{"formula": "Sn2PdPt3Y2", "sg": "P3m1", "xc": "HSE06", "volume per atom [Å^3/atom]": 20.1}
{"formula": "C4H14F2CoN2O6", "sg": "P21/c", "xc": "HISS", "average electron effective mass [mₑ]": 3.88}
{"formula": "Ir6Ru2Cr", "sg": "C2/m", "case": "+1.6% equibiaxial strain in (001)", "xc": "PBEsol", "N(E) within ~0.2 eV of EF [states/eV per atom]": 0.929, "strain energy per atom [meV per atom]": 15.46, "avg. in-plane stress (+ = tension) [GPa]": 10.78}
{"formula": "TaAu3", "sg": "Pmmn", "xc": "vdW-DF2", "formation enthalpy [eV/atom]": 0.07}
{"formula": "Zr3HfSiO10", "sg": "R3m", "case": "at the lattice parameters of HfZr3TiO10", "xc": "r2SCAN", "avg. NN distance rNN [Å]": 2.083, "average of the 8 shortest interatomic distances from the Si site [Å]": 2.032}
{"formula": "Gd2Si2O7", "sg": "C2/m", "xc": "PBEsol", "remark": "without LO-TO splitting", "maximum zone-center phonon frequency (no LO-TO splitting) [1/cm]": 1041}
{"formula": "C10H16N2O3Te4", "sg": "C2/c", "xc": "HSE06+D3(BJ)", "formation enthalpy [eV/atom]": -0.04}
{"formula": "Mo2Na8N4SO3", "sg": "P1", "case": "pressure: 7.5 GPa", "xc": "sX-LDA", "calculated energy band gap [eV]": 3.20}